Simulation summary

CsSc4SnO2Te2 in Amm2
functional: r²SCAN
magnetization M: 0.00 Bohr magnetons per atom

LiPtSb2 in P-3m1, (10-13)-oriented surface
functional: r²SCAN
WF: 3.95 eV